Simulation summary

| Compound | Symmetry | System | Theory | Remark | Computed band gap [eV] | measured |
|---|---|---|---|---|---|---|
| Rb2KTlI4 | P2/m | +1.2% strain applied along the [100] axis | LMBJ | - | 4.60 | - |
| ScTiS | P4/nmm | - | HSE06 | - | 0.00 | - |
| Cs2SrMgI2Br4 | I4/mmm | - | r²SCAN | - | 4.45 | - |
| SrCu2O2 | I4_1/amd | - | B1WC | - | 3.09 | band gap = 3.3 eV (298 K) |
| ordered In0.8Ga0.2P0.4Sb0.6 | R3m | - | HISS | - | 0.38 | - |
| ordered ZnGe0.5Si0.5N2 | I-4 | (001) biaxial strain, ε = -3% | DD-RSH-CAM | - | 4.84 | - |
| Al2Se5 | C2/m | -3% uniaxial strain along [010], other dimensions held | HSE06+D3(BJ) | doubtful: the k-points may have missed a band edge, or a crossing of bands | 2.10 | - |
| ordered Si0.75Ge0.25O2 | C2 | - | HSE06 | - | 6.74 | - |